First-principles data

WSiC2 (P3m1); MS2; DOS near E_F (about ±0.4 eV) 0.290 states/eV per atom